[HSE06] trigonal SrMn₂P₂ (P3̄m1): theoretical band gap = 0.8 eV
[HSE06] cubic Tl₂SiF₆ (Fm3̄m): theoretical band gap = 6.0 eV
[HSE06] KYO2 (P63/mmc): theoretical band gap = 5.8 eV
[GW (G0W0@r²SCAN)] monoclinic Na₂Sr₂Ti₄VSi₂O₁₆(PO₄) (C2), start: r²SCAN: theoretical band gap = 4.9 eV
[HSE06] orthorhombic Na₂CuGaP₂ (Pmmn): theoretical band gap = 0.8 eV
[HSE06] tetragonal KLi₂In₂As₃ (P4̄m2): theoretical band gap = 0.9 eV
[HSE06] rhombohedral Sr₃(BO₃)₂ (R3̄c): theoretical band gap = 6.4 eV
[HSE06] Na3AlP2 (Ibam): theoretical band gap = 2.2 eV
[G0W0 with spin-orbit coupling] rhombohedral Ca₂ScSbO₆ (R3): theoretical band gap = 6.7 eV
[r²SCAN+rVV10] NaBeF3 (I-4): theoretical band gap = 7.7 eV
[r²SCAN+rVV10] tetragonal KNa₂BN₂ (I4/mmm): theoretical band gap = 2.5 eV
[HSE06] Tl6UO12 (R-3): theoretical band gap = 1.4 eV